Simulation summary

[Al(C₆H₆NO₆)(H₂O)₂] in aqueous solution, octahedral, singlet, ligand bound by 1 amine N and 3 carboxyl O; ligand, in any protonation state: nitrilotriacetate | B3LYP-D4/C-PCM with no outer waters | bond distance from aluminum to the nearest carboxyl oxygen of the ligand 1.857 angstrom | maximum Al–O(carboxyl) bond distance 1.871 angstrom | Al–N coordination bond length for the ligand's amine group 2.076 angstrom | r_min(Al–O_water) 1.901 angstrom | longest Al–water bond distance 1.957 angstrom